Calculated properties

## TiVIr<sub>6</sub> (P4/mmm, No. 123)
DFT (r2SCAN) results
ρλ figure of merit along the worst transport axis: 12.4 ×10⁻¹⁶ Ω m²